Li₂Sc₃P₃S in R3m
functional: DFT-r2SCAN
volume: 17.7 Å³/atom